Calculations on Sn3Ge2Te6 (R-3m) with r2SCAN+rVV10 yield an average volume of tin atoms by Bader partitioning of 24.0 Å^3, an average volume of germanium atoms by Bader partitioning of 21.4 Å^3 and an average volume of tellurium atoms by Bader partitioning of 35.8 Å^3.
With r2SCAN+rVV10, we obtain for the potassium bismuth uranium selenide K3Bi3USe8 (R-3m) a formation energy relative to the convex hull of 5 meV per atom, an atomization energy per atom of 3.58 eV atom⁻¹, a mass density of 5.63 g/cm3 and a spin-orbit-corrected formation energy per atom of -0.978 eV atom⁻¹.
Calculations on the calcium gold silicide CaAu2Si (Cmcm) with r2SCAN yield a Ca-3d N(E_F) per eV per Ca atom of 0.35, an Au-5d N(E_F) per eV per Au atom of 0.12 and a Si-3p N(E_F) per eV per Si atom of 0.59.
Calculations on CaRu2P2 (I4/mmm) with r2SCAN yield a shear modulus of elasticity of 81.8 GPa, a Young's modulus of elasticity of 194 GPa, a Poisson ratio of 0.19, a mass density of 6.24 g/cm3, a bulk modulus of elasticity of 83.1 GPa and a universal anisotropy index A^U of 1.6.
With r2SCAN, we obtain for the scandium copper gallium oxide Sc4CuGaO (Cmcm) an α_s (opaque sample) of 46 %, a T_vis of a 10 nm film of 24 %, a width of the hyperbolic region of 0.00 eV and an average interband dielectric loss factor ε″ over the 800–2500 nm band of 28.
With r2SCAN+rVV10, we obtain for C14H15N3O5S2 (P1) a Bader partial charge averaged over C sites of 0.06 e, a Bader partial charge averaged over H sites of 0.20 e, a Bader partial charge averaged over O sites of -1.04 e, a Bader partial charge averaged over N sites of -0.76 e and a Bader partial charge averaged over S sites of 1.82 e.
With r2SCAN+U, we obtain for the strontium iron americium oxide Sr2FeAmO6 (Fm-3m) a highest NQR transition frequency for O of 1.00 MHz.
Calculations on the Hf-Zn-Ga compound HfZn2Ga5 (C2/m) with r2SCAN yield a magnitude of the Zn quadrupole coupling constant of 17.9 MHz and a highest NQR transition frequency for Zn of 5.18 MHz.
Calculations on the cesium cerium cadmium fluoride Cs2CeCd3F12 (R-3m) with r2SCAN shifted to the HSE06 gap yield a static index of refraction (electronic only) of 1.47, an optical dielectric constant of 2.15, a refractive index n (λ = 589 nm) of 1.48, a Δn(λ → ∞) of 0.002, an optical anisotropy Δn (589 nm) of 0.001 and a constringence of 46.
Calculations on the strontium gadolinium gold selenide SrGdAuSe3 (Cmcm) with r2SCAN+rVV10 yield a magnitude of the Gd quadrupole coupling constant of 152 MHz and a highest NQR transition frequency for Gd of 78.1 MHz.
With r2SCAN, we obtain for RhTi3Te6 (R-3) a DOS(E_F) of 0.55 per eV per atom.
Calculations on double perovskite Sr2CaUO6 with r2SCAN yield a uranium 6d occupation number per atom of 1.8, an occupied U 6d band center relative to the valence band maximum of -2.82 eV, a uranium 5f occupation number per atom of 2.5, an occupied U 5f band center relative to the valence band maximum of -1.58 eV, an oxygen 2p occupation number per atom of 4.9 and an occupied O 2p band center relative to the valence band maximum of -1.62 eV.
With r2SCAN, we obtain for Ag2GaSbS4 (Pmn21) a single-crystal elastic constant C44 of 7.2 GPa, a single-crystal elastic constant C55 of 16.4 GPa and a single-crystal elastic constant C66 of 14.4 GPa.
With r2SCAN, we obtain for KW2O5(AsO4) (P212121) a nearest-neighbour bond length d(As–O) of 1.66 angstrom, a nearest-neighbour bond length d(W–O) of 1.71 angstrom and a nearest-neighbour bond length d(K–O) of 2.64 angstrom.
Calculations on the Sr-Pd-Zn-In compound Sr2Pd4Zn3In (P-4m2) with r2SCAN yield an abs. cross section per particle volume (small sphere in water, 400–700 nm) of 30 μm²/μm³ and an abs. cross section per particle volume (small sphere in water, 700–1350 nm) of 4.5 μm²/μm³.
With r2SCAN, we obtain for the Y-Ru-Pd compound Y5RuPd2 (Pbam) an imaginary part of the interband dielectric function at 0.5 eV of 73, an imaginary part of the interband dielectric function at 0.75 eV of 45, an imaginary part of the interband dielectric function at 1 eV of 34, an imaginary part of the interband dielectric function at 1.25 eV of 28, an imaginary part of the interband dielectric function at 1.5 eV of 22 and an imaginary part of the interband dielectric function at 2 eV of 14.